Simulation summary

According to r2SCAN, triclinic CuMnO2 (P-1, #2) (+2% strain along [100], no Poisson relaxation) (remark: doubtful: two programs disagree under PBEsol) has a ΔE vs. the undeformed cell of 3.266 meV/atom.

According to EAM (force field), ZrGa2-type Al2Ti (under biaxial strain of +1.5% in the (100) plane) has a ΔE vs. the undeformed cell of 1.072 meV/atom and a direction-averaged in-plane stress σ_ip (positive for tension) of 0.589 GPa.

According to PBEsol, orthorhombic BaF6PbSr (Imm2, #44) (-2% strain applied along the [100] axis) has a ΔE vs. the undeformed cell of 1.690 meV/atom and a uniaxial stress (tension positive) of -1.422 GPa.

At the PET-OMAD-S (machine-learned potential) level, triclinic GaInSe3TeZn (P1, #1) (-2.4% strain applied along the [100] axis) shows a ΔE vs. the undeformed cell of 1.583 meV/atom and a uniaxial stress (tension positive) of -0.764 GPa.

According to r2SCAN, trigonal Co5Ir2Pt3 (P3m1, #156) (+2.25% equibiaxial strain in (0001), other strain components zero) (remark: doubtful) has a ΔE vs. the undeformed cell of 23.24 meV/atom.

According to r2SCAN, monoclinic AgCu5Ni2 (C2/m, #12) (under biaxial strain of -2% in the (010) plane) (remark: doubtful) has a ΔE vs. the undeformed cell of 8.074 meV/atom.

According to PET-OMat-S (machine-learned potential), In3GaAs2Sb2 (Pmm2) (-1% uniaxial strain along [010]) has a ΔE vs. the undeformed cell of 0.592 meV/atom and a uniaxial stress (tension positive) of -0.610 GPa.

According to PET-MAD-S 1.6 (machine-learned potential), orthorhombic GeNb (Immm, #71) (+0.75% strain applied along the [100] axis) has a ΔE vs. the undeformed cell of 0.264 meV/atom and a uniaxial stress (tension positive) of 0.651 GPa.

According to SevenNet-l3i5 (machine-learned potential), orthorhombic GePb2SSn2Te4 (Imm2, #44) (under biaxial strain of -0.5% in the (001) plane) has a ΔE vs. the undeformed cell of 0.476 meV/atom and a direction-averaged in-plane stress σ_ip (positive for tension) of -0.488 GPa.

According to CHGNet 0.3.0+D3(BJ) (machine-learned potential), trigonal ordered Ga0.75Al0.25Te0.25Se0.75 (P3m1, #156) (under biaxial strain of +0.5% in the (0001) plane) has a ΔE vs. the undeformed cell of 0.405 meV/atom and a direction-averaged in-plane stress σ_ip (positive for tension) of 0.498 GPa.

At the r2SCAN level, cubic Na2O (Fd-3m, #227) (under biaxial strain of +1% in the (111) plane) shows a ΔE vs. the undeformed cell of 0.508 meV/atom and a direction-averaged in-plane stress σ_ip (positive for tension) of 0.201 GPa.

According to Stillinger-Weber (force field), hexagonal Hg3S2Se (P63mc, #186) (under biaxial strain of +1% in the (0001) plane) has a ΔE vs. the undeformed cell of 1.663 meV/atom and a direction-averaged in-plane stress σ_ip (positive for tension) of 1.012 GPa.

At the mBEEF level, hexagonal LaSeTeTl (P-6m2, #187) (under biaxial strain of -1.6% in the (0001) plane) shows a ΔE vs. the undeformed cell of 3.765 meV/atom and a direction-averaged in-plane stress σ_ip (positive for tension) of -1.007 GPa.

According to MACE-MPA-0+D3(BJ) (machine-learned potential), trigonal ordered In0.25Ga0.75TlSe2 (P3m1, #156) (+1% equibiaxial strain in (0001), other strain components zero) has a ΔE vs. the undeformed cell of 1.390 meV/atom and a direction-averaged in-plane stress σ_ip (positive for tension) of 0.771 GPa.

According to r2SCAN, 6H-SZn (+2% equibiaxial strain in (10-10), other strain components zero) has a ΔE vs. the undeformed cell of 8.287 meV/atom and a direction-averaged in-plane stress σ_ip (positive for tension) of 3.452 GPa.

According to PBEsol, antiperovskite InNTi3 (under biaxial strain of +1.2% in the (111) plane) has a ΔE vs. the undeformed cell of 2.373 meV/atom and a direction-averaged in-plane stress σ_ip (positive for tension) of 2.472 GPa.